At the r2SCAN level, Rb2Co2PtTe6 in #162 shows an average volume per atom of 31 Å3/atom.
According to r2SCAN, Li2Cu3Ag in #166 has an average volume per atom of 15 Å3/atom.